Computed values

Formula & Space group & System & Method & Remark & Result & expt. \\
\hline
FeGa$_{3}$ & P4$_{2}$/mnm, No. 136 & uniaxial [100] strain of +1.5%, laterally clamped & r2SCAN meta-GGA & - & CBM effective mass 1.00 mₑ & - \\
C$_{2}$CuN$_{3}$ & Cmcm, No. 63 & - & rev-vdW-DF2 & - & CBM effective mass 0.38 mₑ & - \\
CrOF2 & P4/mmm & - & LAK & not the ground state & near-Fermi-level density of states (DOS, window half-width ≈ 0.2 eV) 0.147 states/eV per atom; DOS spin polarization near E$_{F}$ 100 %; largest on-site spin moment 2.252 μB & - \\
MnPt$_{2}$Sc & P4/mmm, No. 123 & -2.4% isotropic strain within the (001) plane & PBEsol+DMFT & - & maximum dynamically screened moment of a d shell in the paramagnetic state 3.581 μB; maximum instantaneous local moment of a d shell 3.724 μB & - \\
BiS$_{2}$ & C2/m, No. 12 & - & HSE06 hybrid DFT & - & d$_{min}$(S–first shell) 2.049 Å; longest S–neighbour distance in the first coordination sphere 2.821 Å & - \\
C$_{3}$H$_{20}$N$_{4}$O$_{10}$ & Fmm2, No. 42 & at a pressure of 2 GPa & rVV10 & doubtful & hole effective mass (harmonic mean over directions) 5.604 mₑ & - \\
BaI$_{6}$SrTl$_{2}$ & R3, No. 146 & +4.5% axial strain in the [0001] direction & DFT (PBEsol) & - & computed bandgap 3.15 eV & - \\
HgMgTe$_{2}$ & C2/c, No. 15 & - & DSH & - & computed bandgap 1.64 eV & - \\
AgPt$_{6}$Zr & Cmmm, No. 65 & Cmmm ordering & EAM (force field) & - & transverse elastic wave velocity in the polycrystal 1.308 km s⁻¹; θ$_{D}$ from elastic constants 175.2 K & - \\
BeCd$_{3}$SSe$_{3}$ & P3m1, No. 156 & - & HLE17 & - & computed bandgap 1.79 eV & - \\
CrHgRu$_{2}$Zn & Pmmn, No. 59 & - & BEEF-vdW & doubtful: it includes the strain energy of another functional's geometry & heat of formation 0.25 eV per atom & - \\
Ag$_{2}$Al$_{3}$Pd & P3m1, No. 156 & - & AM05 & doubtful & near-Fermi-level density of states (DOS, window half-width ≈ 0.2 eV) 0.295 states/eV per atom & - \\
Au$_{6}$MgTa & P4/mmm, No. 123 & - & r2SCAN meta-GGA & - & mean atomic volume 17.6 Å³/atom & - \\
V6MnCo & Cmmm & at 10 GPa & r2SCAN meta-GGA & - & unit-cell parameter a 5.726 Å; lattice parameter b 17.18 Å; c-axis lattice parameter 5.727 Å; density 7.421 g/cm^3; mean nearest-neighbour distance 2.470 Å; d$_{min}$(V–first shell) 2.460 Å & - \\
Cs$_{2}$F$_{6}$P & Fm$\bar{3}$m, No. 225 & - & AM05 & doubtful: the average over energy may be far from the value at the Fermi level itself, and can even change the other way & near-Fermi-level density of states (DOS, window half-width ≈ 0.2 eV) 0.477 states/eV per atom & - \\
CuHSe & Ama2, No. 40 & - & DFT (PBEsol) & - & transverse elastic wave velocity in the polycrystal 1.402 km s⁻¹; θ$_{D}$ from elastic constants 193.2 K & - \\
Cs2NiTeO6 & P-3m1 & - & r2SCAN-L & - & mean atomic volume 18.3 Å³/atom & - \\
BaCaCoMnO$_{5}$ & I4/mmm, No. 139 & - & DFT (PBEsol) & doubtful & mean atomic volume 11.7 Å³/atom & - \\
MoWO5 & Amm2 & - & HSE06 hybrid DFT & - & computed bandgap 0.00 eV & - \\
CuO$_{3}$Rh & C2/m, No. 12 & - & CHGNet 0.3.0 (machine-learned potential) & - & lowest q = 0 optical phonon frequency ν$_{opt}$ (minus sign if imaginary) 62.75 cm-1 & - \\
Ba$_{4}$I$_{2}$PtTe & P2/m, No. 10 & - & HSE06 hybrid DFT & doubtful: it includes the strain energy of another functional's geometry & heat of formation -1.54 eV per atom & - \\
Ga$_{5}$LuNi & P4/mmm, No. 123 & - & DFT (PBEsol) & - & mean atomic volume 16.3 Å³/atom & - \\
AgCd2InS4 & Cm & - & DFT-LDA & doubtful: the gap is so narrow that the bands may be crossed or inverted & computed bandgap 0.09 eV & - \\
NbO$_{6}$VZn & Cm, No. 8 & - & HSE06 hybrid DFT & - & computed bandgap 3.99 eV & - \\
Ag$_{3}$Al$_{6}$Au$_{5}$ & Amm2, No. 38 & at a pressure of 5 GPa & DFT (PBEsol) & doubtful & near-Fermi-level density of states (DOS, window half-width ≈ 0.4 eV) 0.192 states/eV per atom & - \\
LuZr8 & P6/mmm & - & DFT (PBEsol) & without LO-TO splitting & highest phonon wavenumber at q = 0 (without LO–TO splitting) 190 cm-1 & - \\
PdSi & Pm-3m & - & r2SCAN meta-GGA & - & near-Fermi-level density of states (DOS, window half-width ≈ 0.2 eV) 0.312 states/eV per atom; mean carrier speed at the Fermi energy 9.918 10⁵ m/s; E − E(Pnma) 332.6 meV per atom & - \\
CrMg$_{2}$N$_{4}$Ta & P2/m, No. 10 & - & BEEF-vdW & - & total magnetic moment per atom 0.00 μ_B/atom & - \\
Sc3RhCo2 & I4/mmm & at 3 GPa & DFT (PBEsol) & - & mean atomic volume 14.8 Å³/atom & - \\
MgZnSn2P4O16 & C2/m & +3% biaxial strain in the (001) plane & DFT (PBEsol) & - & hole effective mass (harmonic mean over directions) 2.056 mₑ; energy relative to the unstrained structure 15.37 meV per atom; average in-plane stress (σ$_{xx}$ + σ$_{yy}$)/2 (tensile > 0) 7.150 GPa & - \\
CaWMnP2 & I-4m2 & +2% uniaxial strain along [100] & DFT-LDA & - & total magnetic moment per atom 0.42 μ_B/atom & - \\
AgTi$_{2}$ & I4/mmm, No. 139 & - & r2SCAN meta-GGA & - & unit-cell parameter a 2.942 Å; c-axis lattice parameter 11.84 Å; density 6.598 g/cm^3; mean nearest-neighbour distance 2.830 Å; d$_{min}$(Ti–first shell) 2.791 Å; longest Ti–neighbour distance in the first coordination sphere 2.942 Å & a = 2.96, c = 11.85 Å (MoSi2 type (C11b), converted to the accepted unit cell) \\